DFT results

Within r2SCAN+rVV10, an isolated slab with 6 metal-atom layers built from bulk P21/c Hf0.5Zr0.5O2 in the (010) orientation (3 H2O adsorbed on each side of the slab per 27 Å² cell, alternating Hf and Zr cation planes) (remark: not checked against measurements; some molecules are loosely bound and turn easily; sensitive to the arrangement of H) is found to have a relative change in interlayer spacing from the bulk value for cation layers 1 and 2 (layer 1 at the face with the higher vacuum level) of 0.3 %, a relative change in interlayer spacing from the bulk value for cation layers 2 and 3 (layer 1 at the face with the higher vacuum level) of 0.1 %, a relative change in interlayer spacing from the bulk value for cation layers 3 and 4 (layer 1 at the face with the higher vacuum level) of 0.0 %, a relative change in interlayer spacing from the bulk value for cation layers 4 and 5 (layer 1 at the face with the higher vacuum level) of 0.1 % and a relative change in interlayer spacing from the bulk value for cation layers 5 and 6 (layer 1 at the face with the higher vacuum level) of 0.2 %.
Within r2SCAN+rVV10, an isolated slab with 5 metal-atom layers built from bulk P21/c ZrO2 in the (111) orientation (surface loading of 1 HF for every 49 Å² of each face) (remark: not checked against measurements) is found to have a cation layer 1–2 spacing change vs. bulk (layer 1 at surface, avg. of both sides) of 0.2 % and a cation layer 2–3 spacing change vs. bulk (layer 1 at surface, avg. of both sides) of 0.4 %.
an isolated slab with 8 metal-atom layers built from bulk P21/c HfO2 in the (-101) orientation (surface loading of 4 H2O for every 35 Å² of each face) was studied in r2SCAN+rVV10 (remark: not checked against measurements), where its cation layer 1–2 spacing change vs. bulk (layer 1 at surface, avg. of both sides) equals -3.7 %, its cation layer 2–3 spacing change vs. bulk (layer 1 at surface, avg. of both sides) equals 1.3 %, its cation layer 3–4 spacing change vs. bulk (layer 1 at surface, avg. of both sides) equals 0.2 % and its cation layer 4–5 spacing change vs. bulk (layer 1 at surface, avg. of both sides) equals -0.2 %.
a free-standing rutile (P42/mnm) TiO2(101) slab with 6 cation layers (2 × (NH in place of O) per 50 Å² on each face, 2×1 supercell) was studied in r2SCAN+rVV10 (remark: not checked against measurements), where its cation layer 1–2 spacing change vs. bulk (layer 1 at surface, avg. of both sides) equals -4.2 %, its cation layer 2–3 spacing change vs. bulk (layer 1 at surface, avg. of both sides) equals 0.1 % and its cation layer 3–4 spacing change vs. bulk (layer 1 at surface, avg. of both sides) equals -0.4 %.